First-principles data

Within HSE06 on r²SCAN geometries, an O atom (bonded to 4 In; 3.67 Å from the defect) at interstitial H (charge +1; as a hydroxyl; nearest metals Zn at 2.4 Å, Zn at 2.4 Å, In at 2.7 Å, In at 2.7 Å and In at 2.7 Å) in low-density non-crystalline InGaZnO<sub>4</sub> (mass density 5.24 g/cm³) (remark: such values missed their lab check; a learned potential made the glass) is found to have a C_Q(¹⁷O) of -1.20 MHz.